First-principles data

At the G0W0 from r2SCAN level, Ta4GeSi7 (P3212) (start: r²SCAN) shows a hot-electron lifetime at 2 eV (G0W0) of 16.6 fs, an electron inelastic mean free path λ at 2 eV in the G0W0 approximation of 4.9 nm, a G0W0 hole lifetime at 2 eV of 15.2 fs, a G0W0 hole inelastic mean free path at 2 eV of 4.4 nm and an electron inelastic mean free path λ at 5 eV in the G0W0 approximation of 0.9 nm.